First-principles data

With HLE17, we obtain for a (101)-oriented slab of ScTa2Ga4 intermetallic (about 13 Å thick (on the ordered crystal's own axes), with In for the outermost Ga) a work function of 4.97 eV.
Calculations on the (100) surface of BaMg2Ge2 in I4/mmm (4.6 Å film) with DFT-LDA yield a work function of 2.04 eV.
Calculations on the (10-10) facet of hexagonal TaNiGa intermetallic in P-62m (16.3 Å film) with r2SCAN meta-GGA yield a work function of 4.29 eV.
Calculations on the hexagonal Mo4GaGeC2 (11-20) surface in P-6m2 (4.6 Å film) with DFT-LDA yield a work function of 4.47 eV.
Calculations on a (001)-oriented slab of YAl intermetallic (about 11 Å thick, with In for the outermost Al) with HSE06 hybrid DFT yield a work function of 3.63 eV.
With r2SCAN meta-GGA, we obtain for a two-dimensional crystal of beta-TcCl3 (3 layers) a work function of 5.59 eV.
Calculations on the tetragonal ordered Sr1.5Ca0.5Zn (110) surface in P4/mmm (8.2 Å film) with vdW-DF3-opt1 yield a work function of 2.88 eV.
Calculations on the (010) facet of orthorhombic AuAl intermetallic in Pnma (8.8 Å film) with DFT (PBEsol) yield a work function of 4.32 eV.
Calculations on a (110)-oriented slab of MgInSnBi intermetallic (about 7 Å thick (on the ordered crystal's own axes), with Pb for the outermost In) with HSE06 hybrid DFT yield a work function of 3.97 eV.
With HSE06 hybrid DFT, we obtain for the rhombohedral yttrium nickel selenide Y2Ni2Se (10-11) surface in R-3m (13.4 Å film) a work function of 2.69 eV.
Calculations on a (010)-oriented slab of zirconium platinum germanide Zr2PtGe (about 8 Å thick (on the ordered crystal's own axes), with Pd for the outermost Pt) with HISS yield a work function of 3.65 eV.
Calculations on the (110) facet of tetragonal FeGaAl intermetallic in I4mm (10.7 Å film) with rSCAN yield a work function of 4.52 eV.
Calculations on the (110) facet of tetragonal V4W3Cr intermetallic in P4/mmm (10.7 Å film) with HISS yield a work function of 4.99 eV.
Calculations on the (100) facet of tetragonal Mg2LaZn2 intermetallic in I4/mmm (6.5 Å film) with DFT-LDA yield a work function of 3.48 eV.
Calculations on the (110) surface of Sc4PS4 in I4/m (17.3 Å film) with r2SCAN meta-GGA yield a work function of 3.64 eV.
With MS0, we obtain for the (100) facet of monoclinic SrCa4Ag2 intermetallic in P21/m (7.7 Å film) a work function of 3.01 eV.
Calculations on the (110) facet of tetragonal Ba2Sr2Zn intermetallic in I4/mmm (8.7 Å film) with r2SCAN meta-GGA yield a work function of 2.51 eV.
Calculations on the (010) facet of orthorhombic Cu2Zn3 intermetallic in Fdd2 (9.2 Å film) with r2SCAN meta-GGA yield a work function of 4.46 eV.
With HSE06 hybrid DFT, we obtain for a two-dimensional crystal of monoclinic niobium chromium selenide NbCr2Se6 in C2/m (2 layers) a work function of 6.04 eV.
Calculations on a (010)-oriented slab of Sc6SiSe5 (about 12 Å thick ({110} on the underlying cubic axes), with Fe for the outermost Sc) with HSE06 hybrid DFT yield a work function of 4.55 eV.
Calculations on the hexagonal titanium nickel gallium nitride Ti4NiGaN2 (11-20) surface in P-6m2 (5.9 Å film) with DFT-LDA yield a work function of 3.31 eV.
With WC, we obtain for the (010) surface of RhNi3Si2 in Pmc21 (13.8 Å film) a work function of 4.55 eV.
Calculations on the (10-10) surface of AuCu2InSn4 in P-3m1 (11.3 Å film) with DFT-LDA yield a work function of 4.20 eV.
Calculations on the (11-20) surface of PtNi2Cu3 in P-6m2 (6.4 Å film) with r2SCAN meta-GGA yield a work function of 4.71 eV.
Calculations on the (010) surface of Mg2ZnSi in Amm2 (9.7 Å film) with r2SCAN meta-GGA yield a work function of 4.16 eV.
With r2SCAN+rVV10, we obtain for the (001) facet of monoclinic FePt2Ni6 intermetallic in C2/m (14.4 Å film) a work function of 4.94 eV.
With r2SCAN+rVV10, we obtain for the (010) facet of monoclinic Pt2NiCuAl6 intermetallic in Cm (4.1 Å film) a work function of 4.74 eV.
Calculations on the orthorhombic hafnium tantalum molybdenum silicide Hf2TaMoSi2 (010) surface in Pmc21 (16.5 Å film) with r2SCAN meta-GGA yield a work function of 4.09 eV.
Calculations on the (11-20) facet of trigonal PtCuAl3 intermetallic in P3m1 (6.3 Å film) with AM05 yield a work function of 4.40 eV.
Calculations on the (100) facet of tetragonal BaYBi intermetallic in I4/mmm (7.3 Å film) with GAM yield a work function of 2.80 eV.
With BEEF-vdW, we obtain for the (001) surface of Sc4AsSe4 in I4/m (10.8 Å film) a work function of 4.07 eV.
With DFT-LDA, we obtain for the cubic cesium tantalum iodide Cs2TaI6 (111) surface in Fm-3m (19.7 Å film) a work function of 4.11 eV.